Calculations on a sheet of Hf2TiS5Se with PBE yield a calculated band gap of 0.43 eV.
Calculations on MnCoNi (space group P3m1) with MACE-MPA-0 (machine-learned potential) yield an elastic constant C11 of 276.0 GPa, an elastic constant C12 of 105.1 GPa, an elastic constant C13 of 42.59 GPa, an elastic constant C33 of 280.9 GPa and an elastic constant C44 of 47.20 GPa.
With HSE03, we obtain for Ba8As4OH2 (space group I4/mmm) (same cell size and shape as Ba8Sb4OH2) a calculated smallest direct gap of 1.192 eV.
With PBEsol, we obtain for Hf2Zr2GeO10 (space group R-3m) a density of 8.185 g/cm³, a mean distance to the nearest neighbour of 2.128 Å, a lattice constant a of 3.548 Å, a lattice constant c of 43.09 Å and a mean distance from the Ge site to its 8 nearest neighbours of 2.095 Å.